Computed values

Calculations on Ti at the Σ7 (0001) twist grain boundary in hcp Ru (on a Ru site at a distance of 3.2 Å from the grain boundary plane, 1 solute atom per 1.33 nm² of boundary) with DFT-r2SCAN (remark: this method missed its lab check) yield an E_seg relative to a substitutional site in bulk Ru (negative if bound) of 0.04 eV.